Simulation summary

With DFT-r2SCAN, we obtain for FePtF₆ in P3̄1c (ferromagnetically ordered) a total magnetic moment per atom of 0.50 μB per atom.
With DFT-PBEsol, we obtain for Hf₆TiMnPd₄ in I4mm (remark: not the ground state) a total magnetic moment per atom of 0.21 μB per atom.
Calculations on AmP in Fm-3m with DFT-r2SCAN yield a total magnetic moment per atom of 3.00 μB per atom.
Calculations on Mn₃S₂Se in P6₃mc with revTPSS yield a total magnetic moment per atom of 2.50 μB per atom.
With DFT (LDA), we obtain for RuAgF6 in R-3 (+2.4% uniaxial strain along [0001]) a total magnetic moment per atom of 0.38 μB per atom.
Calculations on MnTe₅F in P1̄ with rev-vdW-DF2 yield a total magnetic moment per atom of 0.59 μB per atom.
Calculations on IrCoPbO₆ in P3̄1m with mBEEF yield a total magnetic moment per atom of 0.01 μB per atom.
With DFT-PBEsol, we obtain for Ni3Fe2Co in Cm a total magnetic moment per atom of 1.43 μB per atom.
With DFT (LDA), we obtain for Co₃NiCu₂ in P4mm ((001) biaxial strain, ε_∥ = +1%, ε_⊥ = 0) a total magnetic moment per atom of 0.88 μB per atom.
Calculations on trirutile Ta₂VO₆ (under biaxial strain of +2% in the (001) plane) with r²SCANh (remark: not the ground state) yield a total magnetic moment per atom of 0.33 μB per atom.
With r²SCAN+SOC, we obtain for MgMnAu₂ in Fm3̄m a total magnetic moment per atom of 1.08 μB per atom.
With DFT-r2SCAN, we obtain for Cd2CrAl3O8 in R-3m a total magnetic moment per atom of 0.21 μB per atom.
Calculations on MoPO₅ in C2/c (P = 2 GPa) with DFT-r2SCAN yield a total magnetic moment per atom of 0.14 μB per atom.
With mBEEF, we obtain for MnZrF6 in R-3 a total magnetic moment per atom of 0.62 μB per atom.
With DFT (LDA), we obtain for MnPtNi₂N in P4/mmm (FM configuration) a total magnetic moment per atom of 0.65 μB per atom.
Calculations on MnPt₂Ni₈ in C2/m with DFT-HSE06 yield a total magnetic moment per atom of 1.01 μB per atom.
With DFT-r2SCAN, we obtain for MgNdNi₂P₂ in P3̄m1 (remark: doubtful: it relaxed to a cell whose proportions differ from the given one's by over 8%) a total magnetic moment per atom of 0.51 μB per atom.
Calculations on CaFe₃O₄ in Pm3̄m (120° magnetically ordered state) with DFT-HSE06 yield a total magnetic moment per atom of 0.00 μB per atom.
With vdW-DF2, we obtain for FeCo₄Pt₆Cu in Pmm2 a total magnetic moment per atom of 0.97 μB per atom.
Calculations on Cs₂FeF₅ in P4/mmm with B1WC yield a total magnetic moment per atom of 0.00 μB per atom.
Calculations on Y₃Mn₃Zn₂N₂ in R3̄m with DFT-HSE06 yield a total magnetic moment per atom of 1.18 μB per atom.
With TM, we obtain for MnFeCoPt in I-4m2 (remark: not the ground state) a total magnetic moment per atom of 1.18 μB per atom.
Calculations on Gd₆GeTe₃Se₂ in C2/m with DFT-PBEsol (remark: not the ground state) yield a total magnetic moment per atom of 3.45 μB per atom.
Calculations on Zr₄Ir₂Co in R3̄m (under biaxial strain of +2% in the (0001) plane) with TM yield a total magnetic moment per atom of 0.17 μB per atom.